crystal	method	remark	Cahill-Pohl minimum thermal conductivity at 300 K [W/mK]	high-temperature k_min from the Cahill model [W/mK]	compressional wave velocity [km s⁻¹]	transverse speed of sound [km s⁻¹]
amorphous 87SiO₂·13Al₂O₃	r2SCAN+rVV10	a learned potential made the glass; the cells have voids	1.1	1.3	6.02	3.59
amorphous C76Si13H11 at 2.265 g/cm³	r2SCAN+rVV10	a learned potential made the glass	1.7	2.8	10.4	6.20
amorphous Si₆₆H₃₄ (at.%, mass density 2.067 g cm⁻³)	r2SCAN+rVV10	a learned potential made the glass	1.1	1.3	6.77	3.86
amorphous C85Si10H5 at 2.803 g/cm³	r2SCAN+rVV10	a learned potential made the glass	1.9	4.0	12.8	7.71
amorphous 90SiO₂·10MgO	r2SCAN+rVV10	a learned potential made the glass	1.1	1.3	6.04	3.64
amorphous Si56Ca44 oxynitride with 18% N	r2SCAN+rVV10	a learned potential made the glass	1.1	1.3	6.37	3.36
amorphous Hf₀.₅₃Al₀.₄₇O₁.₂₈₄N₀.₃₂₁	r2SCAN+rVV10	a learned potential made the glass	1.1	1.2	5.55	2.94
amorphous Si92N8 at 2.439 g/cm³	r2SCAN+rVV10	a learned potential made the glass	1.1	1.4	7.98	4.52
amorphous Si81Mg19 oxynitride with 69% N	r2SCAN+rVV10	a learned potential made the glass	1.5	2.1	8.83	5.16
amorphous 56.2In₂O₃·43.8MgO	r2SCAN+rVV10	a learned potential made the glass	0.94	1.1	5.23	2.64
amorphous Si₄₆.₅N₅₃.₅ (mass density 2.68 g cm⁻³)	r2SCAN+rVV10	a learned potential made the glass	1.5	2.1	9.50	5.74
amorphous Si₅₂C₂₃N₂₅ (mass density 2.590 g cm⁻³)	r2SCAN+rVV10	a learned potential made the glass	1.5	2.1	9.41	5.88
amorphous (In₂O₃)₀.₄₇₁(SnO₂)₀.₅₂₉	r2SCAN+rVV10	a learned potential made the glass	0.92	1.0	5.13	2.58
amorphous 41.8La₂O₃·44HfO₂·7.1PbO·7.1TeO₂	r2SCAN+rVV10	a learned potential made the glass	0.71	0.76	4.24	2.18
amorphous Ge₁₉Si₁₁As₂₉Se₄₁	r2SCAN+rVV10	a learned potential made the glass; its conductivities tend to be high	0.34	0.35	2.72	1.52
amorphous 64.4HfO₂·13Nb₂O₅·22.6TiO₂	r2SCAN+rVV10	a learned potential made the glass	0.94	1.0	4.90	2.58